Ti2NbBi (#131) / r²SCAN+rVV10 (remark: with spin-orbit coupling) / decomposition energy (negative if stable) 72 meV/atom
LiCu2Si (#225) / GGA-PBEsol / room-temperature resistivity 5 μΩ·cm
Ge4TeSe3 (#31) / r²SCAN+rVV10 / magnetic moment per atom 0.0 Bohr magnetons per atom
RbMnIO6 (#149), temperature: 300, mass of: Rb, mass: 39.1 / Boltzmann equation in r²SCAN+U, with Rb's mass set to 39.1 (remark: without scattering by spins) / κ_ph along b (300 K, Peierls–Boltzmann equation, r²SCAN+U, mass substitution on one element) 10.88 W/m·K / r²SCAN+U Boltzmann transport lattice thermal conductivity κ_lat along c at 300 K with one element assigned a different mass 1.59 W/m·K